Calculated properties

breaking of the silicon-silicon bond in SiH2F-SiH3 (a molecular model of silicon) by the NH2O⁻ ion in water, explicit solvation by 3 further H2O, 1 mol dm⁻³ etchant, by an associative mechanism by ωB97M-V/C-PCM//B3LYP-D4 (remark: this method missed its lab check) → Gibbs energy of the fourth transition state relative to the separated reactants (H transfer, 25 °C) -20.5 kJ/mol, Gibbs energy of the product complex relative to the separated reactants (25 °C) -155.1 kJ/mol
GaMe3 adsorbed on Ge(100)-(2×1), with one SH and one H on each dimer, and every SH on the same side of the row, coverage 0.78 per nm², reacted: split into GaC2H7S (with SH from the surface, unbound) and CH3 (on Ge), 1 Ga-C bond opened by r²SCAN+rVV10 (remark: not checked against measurements; other products may be lower) → reactive adsorption energy from the gas (negative if exothermic) -0.99 eV
the reaction H2* → 2 H* on Ru/Si-terminated CsCl-type RuSi(110) precovered with 6.2 P per nm², 0.97 nm² cell by rev-vdW-DF2 (remark: not checked against measurements) → reaction energy (each species adsorbed separately) -0.04 eV
thermal ALD of CuAl2 on Al/Cu-terminated θ-CuAl2(101) from Cu(hfac)(vtms), then Al(N(CH3)2)3, then H2, doses: 10 Pa for 2 s then 100 Pa for 10 s then 100 Pa for 10 s, with 5 s purges, hfac: hexafluoroacetylacetonate, vtms: vinyltrimethylsilane, SiC5H12 by a mean-field microkinetic model on RPBE//rev-vdW-DF2 (worse than guessing on published processes) (remark: this model missed its lab check; the precursor already loosens a ligand as it lands; the model has no sink for the precursor's carbon, so any that stays limits growth; saturation is unsure, as dense layers rebuild the surface; no growth of CuAl2, with solid Al2O3 favoured; that may be false, as this functional puts deposition too far uphill) → net Al growth per cycle (300 °C) 0.00 atoms/nm², net Cu growth per cycle (300 °C) 0.00 atoms/nm²
amorphous oxide with a metal composition of In:Ga:Zn = 5:1:3, In atom (bonded to 6 O at 2.15 to 2.26 Å), undefected host, quenched structure no. 6 by LAK on r²SCAN geometries (remark: such values missed their lab check, which had only other elements; a learned potential made the glass; the sign means little, as η is near 1) → quadrupole coupling C_Q of ¹¹⁵In -113 MHz
dimethylaminosilane on a clean ruthenium (10-10) surface, coverage 1.09 per nm², reacted: split into SiC2H6N (on Ru) and 3 × H (on Ru), 3 Si-H bonds opened by vdW-DF2 (remark: the same calculation in r2SCAN+rVV10 missed its lab check) → reactive adsorption energy from the gas (negative if exothermic) -2.50 eV
the aqueous conversion of [Pb(HSO4)(H2O)5]⁺ (roughly octahedral, singlet, ligand bound by 1 sulfuryl O, protonated at sulfuryl O) to [Pb(HSO4)(H2O)3]⁺ (seesaw, singlet, ligand bound by 1 sulfuryl O, protonated at sulfuryl O), balanced by liquid water; ligand, in any protonation state: sulfate by r²SCAN-D4/SMD//B3LYP-D4 with no outer waters (remark: not checked against measurements) → standard Gibbs energy change at 25 °C -4.1 kJ/mol
rutile (TiO2), Y atom occupying a Ti lattice site, net spin moment: 1 μB for charge 0, 0 μB for charge -1 by DD-r²SCAN (remark: depends on the cell's size; the host also self-traps holes; from an extrapolated curve; such barriers missed their lab check, and real ones can be far lower) → classical capture barrier from the configuration-coordinate curves (hole capture at charge -1) 0.15 eV, Marcus capture barrier (hole capture at charge -1) 0.16 eV
Rh(C2H4)2(acac) adsorbed on Rh(111) precovered with 1.3 acac per nm², 1.57 nm² cell, acac: acetylacetonate by optB88-vdW//rev-vdW-DF2 (remark: the same calculation in rev-vdW-DF2 missed its lab check on clean surfaces) → adsorption energy (negative if bound) -2.42 eV
Al(CH3CH(CH2)CH3)(Me-amd) adsorbed on Al-terminated NiAl(100), Me-amd: N,N'-dimethylacetamidinate by RPBE//rev-vdW-DF2 (remark: the same calculation in rev-vdW-DF2 missed its lab check) → formation energy (against Al(s), CH4(g), NH3(g) and H2(g)) 6.37 eV
B at the coincidence interface of Cu(111) with Al-terminated α-Al2O3(0001), substituting on the most compressed Cu site, one solute atom per 0.72 nm², matched at 13:4 surface cells, rotated by 13.9°, Al2O3 strained by -4.2% and -4.2% by r2SCAN (remark: not checked against measurements; an idealized interface, with no sites tried inside the Al2O3; the cell's two interfaces act on each other across the thin layer; an atom of the other material was displaced; the solute relaxes over 1 Å off that site) → segregation energy from an interstitial site in bulk Cu (negative if bound) -4.97 eV
amorphous In-Zn-O with In:Zn = 5:1, In atom (bonded to 5 O; 3.56 Å from the defect) at interstitial H (charge -1; as a hydroxyl; nearest metals Zn at 2.5 Å, Zn at 2.6 Å, In at 2.7 Å, In at 2.7 Å and In at 2.8 Å) by r2SCAN (remark: such values missed their lab check, which had only other elements; a learned potential made the glass; it may ionize in a larger cell; metals trap two of the electrons, and in HSE06 such forms are almost never as stable as charge +1) → quadrupole coupling C_Q of ¹¹⁵In 135 MHz, field-gradient asymmetry η 0.16